Simulation summary

formula	space group	case	functional	remark	result
BNi4Y	#191	-	RPBE	not checked against measurements	specific Sharvin conductance, (0001) plane 0.599 ×10¹⁵ S/m²; specific Sharvin conductance, (10-10) plane 0.315 ×10¹⁵ S/m²; specific Sharvin conductance, (11-20) plane 0.318 ×10¹⁵ S/m²; specific Sharvin conductance, (10-11) plane 0.453 ×10¹⁵ S/m²; direction-averaged specific Sharvin conductance 0.448 ×10¹⁵ S/m²
HfCo6Ge6	P6/mmm	r2SCAN structure	r2SCAN+SOC	-	specific Sharvin conductance, (0001) plane 0.711 ×10¹⁵ S/m²; specific Sharvin conductance, (10-10) plane 0.295 ×10¹⁵ S/m²; specific Sharvin conductance, (11-20) plane 0.301 ×10¹⁵ S/m²; specific Sharvin conductance, (10-11) plane 0.438 ×10¹⁵ S/m²
rocksalt lutetium monobismuthide	-	relaxed using the r2SCAN functional	r2SCAN	without dispersion, so weakly bound layers or chains may lie too far apart	specific Sharvin conductance, (001) plane 0.0992 ×10¹⁵ S/m²; specific Sharvin conductance, (110) plane 0.102 ×10¹⁵ S/m²; specific Sharvin conductance, (111) plane 0.104 ×10¹⁵ S/m²
B2Mo3	#127	-	RPBE	not checked against measurements	specific Sharvin conductance, (001) plane 0.762 ×10¹⁵ S/m²; specific Sharvin conductance, (100) plane 0.890 ×10¹⁵ S/m²; specific Sharvin conductance, (110) plane 0.864 ×10¹⁵ S/m²; specific Sharvin conductance, (101) plane 0.763 ×10¹⁵ S/m²; specific Sharvin conductance, (111) plane 0.777 ×10¹⁵ S/m²; direction-averaged specific Sharvin conductance 0.831 ×10¹⁵ S/m²
LuGa3	Pm-3m	r2SCAN structure	PBEsol	-	specific Sharvin conductance, (001) plane 0.821 ×10¹⁵ S/m²; specific Sharvin conductance, (110) plane 0.822 ×10¹⁵ S/m²; specific Sharvin conductance, (111) plane 0.807 ×10¹⁵ S/m²
Li8Pb3	#166	relaxed using the r2SCAN functional	PBEsol	-	specific Sharvin conductance, (0001) plane 0.227 ×10¹⁵ S/m²; specific Sharvin conductance, (10-10) plane 0.363 ×10¹⁵ S/m²; specific Sharvin conductance, (11-20) plane 0.359 ×10¹⁵ S/m²; specific Sharvin conductance, (10-11) plane 0.358 ×10¹⁵ S/m²
ZrMoP	P-62m	r2SCAN structure	LAK	-	specific Sharvin conductance, (0001) plane 0.358 ×10¹⁵ S/m²; specific Sharvin conductance, (10-10) plane 0.223 ×10¹⁵ S/m²; specific Sharvin conductance, (11-20) plane 0.226 ×10¹⁵ S/m²; specific Sharvin conductance, (10-11) plane 0.334 ×10¹⁵ S/m²
L10 RhV	-	relaxed using the r2SCAN functional	r2SCAN	the lattice has imaginary phonons at 295 K in one or more functionals	specific Sharvin conductance, (001) plane 1.22 ×10¹⁵ S/m²; specific Sharvin conductance, (100) plane 1.35 ×10¹⁵ S/m²; specific Sharvin conductance, (110) plane 1.51 ×10¹⁵ S/m²; specific Sharvin conductance, (101) plane 1.43 ×10¹⁵ S/m²; specific Sharvin conductance, (111) plane 1.52 ×10¹⁵ S/m²
AuLu2	#62	after r2SCAN structural relaxation, unit cell with b < a < c	r2SCAN+SOC	-	specific Sharvin conductance, (111) plane 0.196 ×10¹⁵ S/m²
antiperovskite InNSc3	#221	relaxed using the r2SCAN functional	r2SCAN	-	specific Sharvin conductance, (001) plane 0.389 ×10¹⁵ S/m²; specific Sharvin conductance, (110) plane 0.371 ×10¹⁵ S/m²; specific Sharvin conductance, (111) plane 0.372 ×10¹⁵ S/m²
C3La2Ni5	#127	relaxed using the r2SCAN functional	r2SCAN	-	specific Sharvin conductance, (001) plane 0.0953 ×10¹⁵ S/m²; specific Sharvin conductance, (100) plane 0.0963 ×10¹⁵ S/m²; specific Sharvin conductance, (110) plane 0.0899 ×10¹⁵ S/m²; specific Sharvin conductance, (101) plane 0.0982 ×10¹⁵ S/m²; specific Sharvin conductance, (111) plane 0.0984 ×10¹⁵ S/m²
D022 Ni3V	#139	-	LAK	not checked against measurements	specific Sharvin conductance, (001) plane 0.629 ×10¹⁵ S/m²; specific Sharvin conductance, (100) plane 0.560 ×10¹⁵ S/m²; specific Sharvin conductance, (110) plane 0.596 ×10¹⁵ S/m²; specific Sharvin conductance, (101) plane 0.581 ×10¹⁵ S/m²; specific Sharvin conductance, (111) plane 0.607 ×10¹⁵ S/m²; direction-averaged specific Sharvin conductance 0.605 ×10¹⁵ S/m²
MgPdY	#189	relaxed using the r2SCAN functional	r2SCAN+SOC	-	specific Sharvin conductance, (0001) plane 0.585 ×10¹⁵ S/m²; specific Sharvin conductance, (10-10) plane 0.328 ×10¹⁵ S/m²; specific Sharvin conductance, (11-20) plane 0.328 ×10¹⁵ S/m²; specific Sharvin conductance, (10-11) plane 0.552 ×10¹⁵ S/m²
La2Rh7	#166	relaxed using the r2SCAN functional	r2SCAN	-	specific Sharvin conductance, (0001) plane 0.379 ×10¹⁵ S/m²; specific Sharvin conductance, (10-10) plane 0.611 ×10¹⁵ S/m²; specific Sharvin conductance, (11-20) plane 0.626 ×10¹⁵ S/m²; specific Sharvin conductance, (10-11) plane 0.609 ×10¹⁵ S/m²
Ge3La2Li2	#63	r2SCAN-relaxed structure, a < c < b	r2SCAN	-	specific Sharvin conductance, (001) plane 0.118 ×10¹⁵ S/m²; specific Sharvin conductance, (100) plane 0.113 ×10¹⁵ S/m²; specific Sharvin conductance, (010) plane 0.0581 ×10¹⁵ S/m²; specific Sharvin conductance, (110) plane 0.112 ×10¹⁵ S/m²; specific Sharvin conductance, (101) plane 0.116 ×10¹⁵ S/m²; specific Sharvin conductance, (011) plane 0.113 ×10¹⁵ S/m²
LuNiP	#194	relaxed using the r2SCAN functional	LAK	-	specific Sharvin conductance, (0001) plane 0.433 ×10¹⁵ S/m²; specific Sharvin conductance, (10-10) plane 0.454 ×10¹⁵ S/m²; specific Sharvin conductance, (11-20) plane 0.451 ×10¹⁵ S/m²; specific Sharvin conductance, (10-11) plane 0.455 ×10¹⁵ S/m²
As7K2Ni12	#174	relaxed using the r2SCAN functional	HSE06	-	specific Sharvin conductance, (0001) plane 0.560 ×10¹⁵ S/m²; specific Sharvin conductance, (10-10) plane 0.221 ×10¹⁵ S/m²; specific Sharvin conductance, (11-20) plane 0.219 ×10¹⁵ S/m²; specific Sharvin conductance, (10-11) plane 0.514 ×10¹⁵ S/m²
Y2Au2In	P4/mbm	r2SCAN structure	r2SCAN+SOC	-	specific Sharvin conductance, (001) plane 0.600 ×10¹⁵ S/m²; specific Sharvin conductance, (100) plane 0.253 ×10¹⁵ S/m²; specific Sharvin conductance, (110) plane 0.246 ×10¹⁵ S/m²; specific Sharvin conductance, (101) plane 0.573 ×10¹⁵ S/m²; specific Sharvin conductance, (111) plane 0.542 ×10¹⁵ S/m²
ScGe	Cmcm	-	TASK	not checked against measurements	specific Sharvin conductance, (001) plane 0.773 ×10¹⁵ S/m²; specific Sharvin conductance, (100) plane 0.236 ×10¹⁵ S/m²; specific Sharvin conductance, (010) plane 0.310 ×10¹⁵ S/m²; specific Sharvin conductance, (110) plane 0.257 ×10¹⁵ S/m²; specific Sharvin conductance, (101) plane 0.574 ×10¹⁵ S/m²; specific Sharvin conductance, (011) plane 0.726 ×10¹⁵ S/m²
Na3AgIn2	Fd-3m	r2SCAN structure	LAK	-	specific Sharvin conductance, (001) plane 0.240 ×10¹⁵ S/m²; specific Sharvin conductance, (110) plane 0.242 ×10¹⁵ S/m²; specific Sharvin conductance, (111) plane 0.236 ×10¹⁵ S/m²
LuNiAl	P-62m	r2SCAN structure	LAK	-	specific Sharvin conductance, (0001) plane 0.808 ×10¹⁵ S/m²; specific Sharvin conductance, (10-10) plane 0.457 ×10¹⁵ S/m²; specific Sharvin conductance, (11-20) plane 0.467 ×10¹⁵ S/m²; specific Sharvin conductance, (10-11) plane 0.792 ×10¹⁵ S/m²
Ge2Pt3	#63	r2SCAN-relaxed structure, a < c < b	LAK	-	specific Sharvin conductance, (001) plane 0.518 ×10¹⁵ S/m²; specific Sharvin conductance, (100) plane 0.735 ×10¹⁵ S/m²; specific Sharvin conductance, (010) plane 0.506 ×10¹⁵ S/m²; specific Sharvin conductance, (110) plane 0.716 ×10¹⁵ S/m²; specific Sharvin conductance, (101) plane 0.690 ×10¹⁵ S/m²; specific Sharvin conductance, (011) plane 0.516 ×10¹⁵ S/m²
V3PN	Cmcm	r2SCAN structure, axes a < c < b	PBEsol	-	specific Sharvin conductance, (001) plane 0.788 ×10¹⁵ S/m²; specific Sharvin conductance, (100) plane 0.759 ×10¹⁵ S/m²; specific Sharvin conductance, (010) plane 0.531 ×10¹⁵ S/m²; specific Sharvin conductance, (110) plane 0.739 ×10¹⁵ S/m²; specific Sharvin conductance, (101) plane 0.785 ×10¹⁵ S/m²; specific Sharvin conductance, (011) plane 0.716 ×10¹⁵ S/m²
B2 RhSc	-	relaxed using the r2SCAN functional	r2SCAN	-	specific Sharvin conductance, (001) plane 0.422 ×10¹⁵ S/m²; specific Sharvin conductance, (110) plane 0.436 ×10¹⁵ S/m²; specific Sharvin conductance, (111) plane 0.440 ×10¹⁵ S/m²